Calculated properties

Meep, on r2SCAN predicts that Co4Fe5 (space group #139) has a wire-grid extinction ratio at 248 nm of 19.9 dB and a wire-grid transmittance at 248 nm of 50 %.